Simulation summary

gaseous ReBr5 was studied in PBE0-D3(BJ), where its energy of the broken-symmetry singlet relative to the triplet equals 28.4 kJ/mol. Within r²SCAN+rVV10, a B1-MgO/B1-BeO (110) superlattice (3 and 1 cation planes in turn, stress-free, space group Pm) (remark: not checked against measurements) is found to have a share of O in the valence band edge of 0.97, a share of O in the conduction band edge of 0.51, a share of Mg in the conduction band edge of 0.33 and a share of Be in the conduction band edge of 0.16.